Computed values

Formula	Symmetry	Functional	Exfoliation energy [meV/Å²]	Exfoliation energy [meV/atom]	Layer ionisation energy [eV]	Layer electron affinity [eV]	Layer thickness between outermost nuclei [Å]
MnCrCl6	C2	r2SCAN+U+rVV10	12.7	50	7.42	6.76	2.82